Calculated properties

crystal  system  theory  remark  result
gaseous Mo(C2H4)(CO)3  name: tricarbonyl(ethylene)molybdenum  CCSD(T)//ωB97X-D3(BJ)  not checked against measurements  vertical ionization energy 7.83 eV; adiabatic ionization energy 7.57 eV; vertical electron affinity 1.32 eV; adiabatic electron affinity 1.60 eV; anion vertical detachment energy 1.91 eV
gaseous BBr3(py)  name: tribromo(pyridine)boron  CCSD(T)//ωB97X-D3(BJ)  not checked against measurements  vertical ionization energy 9.25 eV; adiabatic ionization energy 8.81 eV; vertical electron affinity 1.03 eV; adiabatic electron affinity 1.49 eV; anion vertical detachment energy 1.68 eV
gaseous ScCl2(OtBu)  name: (tert-butoxo)dichloroscandium  r²SCAN-D4//ωB97X-D3(BJ)  not checked against measurements  vertical ionization energy 9.67 eV; adiabatic ionization energy 9.23 eV; vertical electron affinity 1.04 eV; adiabatic electron affinity 1.26 eV; anion vertical detachment energy 1.49 eV
gaseous BCl2(NC4H8)  name: dichloro(pyrrolidino)borane  B2GP-PLYP-D3(BJ)//ωB97X-D3(BJ)  -  vertical ionization energy 9.29 eV
gaseous TeMe(OtBu)  name: (tert-butoxo)(methyl)tellurium  CCSD(T)//ωB97X-D3(BJ)  not checked against measurements  vertical ionization energy 7.80 eV; adiabatic ionization energy 7.50 eV; adiabatic electron affinity 0.52 eV; anion vertical detachment energy 1.51 eV
gaseous SeMe(NEt2)  name: (diethylamido)(methyl)selenium  CCSD(T)//ωB97X-D3(BJ)  not checked against measurements  vertical ionization energy 8.24 eV; adiabatic electron affinity (the anion is in loosely held pieces) 0.13 eV; anion vertical detachment energy (the anion is in loosely held pieces) 2.24 eV
gaseous MgCp(tBu)  name: (tert-butyl)(cyclopentadienyl)magnesium  r²SCAN-D4//ωB97X-D3(BJ)  not checked against measurements  vertical ionization energy 7.45 eV; adiabatic ionization energy 6.66 eV
gaseous TeMePh  name: methyl(phenyl)tellurium  PBE0-D3(BJ)//ωB97X-D3(BJ)  not checked against measurements  vertical ionization energy 7.36 eV; adiabatic ionization energy 7.32 eV
gaseous Nb(CF3)Cl4  name: tetrachloro(trifluoromethyl)niobium  ωB97M-V//ωB97X-D3(BJ)  not checked against measurements  vertical ionization energy 10.94 eV; adiabatic ionization energy 9.13 eV; vertical electron affinity 2.90 eV; adiabatic electron affinity 3.48 eV; anion vertical detachment energy 3.93 eV
gaseous AlCl2(iPr-amd)  name: dichloro(N,N'-diisopropylacetamidinato)aluminium  ωB97M-V//ωB97X-D3(BJ)  not checked against measurements  vertical ionization energy 8.40 eV; adiabatic ionization energy 8.07 eV
gaseous YCl2(NHtBu)  name: (tert-butylamido)dichloroyttrium  ωB97M-V//ωB97X-D3(BJ)  not checked against measurements  vertical ionization energy 8.80 eV; adiabatic ionization energy (the cation is rearranged) 8.02 eV; vertical electron affinity 0.77 eV; adiabatic electron affinity 0.92 eV; anion vertical detachment energy 1.26 eV